trigonal In5AlP4Sb2 in P3m1, uniaxial strain ∥ [1-100]: -1.5% | DFT (PBEsol) | V/N 27.2 Å³/atom
rhombohedral Zn2RuGa3 in R-3m | PET-OMat-S (machine-learned potential) | V/N 16.2 Å³/atom